Computed values

Compound & Space group & Case & Method & Result \\
\hline
Hf2 N6 Ti3 Zr1 & C2/m, no. 12 & at a pressure of 12 GPa & r²SCAN & calculated band gap 0.00 eV \\
C1 N5 Ta5 Ti1 & P3m1, no. 156 & - & PBEsol & density of states within about 0.4 eV of the Fermi level 0.418 states/eV per atom; shear modulus (Hill average) 222.6 GPa; Young's modulus (Hill average) 546.2 GPa; elastic constant C11 625.7 GPa; elastic constant C12 197.6 GPa; elastic constant C13 133.0 GPa \\
Ge1 Si1 Sn2 & P-4m2, no. 115 & - & GFN1-xTB (tight binding) & volume 27.9 Å³ per atom \\
Be2 Zn1 & Fd-3m, no. 227 & - & PET-OMat-S (machine-learned potential) & longitudinal speed of sound in a polycrystal 6.762 km/s; transverse speed of sound in a polycrystal 4.131 km/s; elastic Debye temperature 631.9 K \\
Al1 As2 In5 P4 & P3m1, no. 156 & - & r²SCAN & volume 26.0 Å³ per atom \\
Al1 Nb1 Pd1 & P63/mmc, no. 194 & - & optB86b-vdW & volume 15.7 Å³ per atom \\
Rh2PdZn3 & P4/mmm & at 12 GPa & PBEsol+DMFT & largest lasting moment of a d shell in the paramagnet 0.056 μB; largest instantaneous moment of a d shell 1.027 μB; mass enhancement of the quasiparticles 1.114 \\
Pt2SO & Fmmm & - & LDA & density of states within about 0.4 eV of the Fermi level 0.220 states/eV per atom \\